Simulation summary

NaRhS2 in R-3m, #166 was studied in HSE06, where its computed band gap equals 2.00 eV.
ordered Mg0.5Hg0.5Te in Aem2, #39 was studied in HSE06, where its density equals 5.775 g/cm³, its mean distance to the nearest neighbour equals 2.807 Å, its lattice constant a equals 9.184 Å, its lattice constant b equals 9.211 Å and its lattice constant c equals 13.05 Å.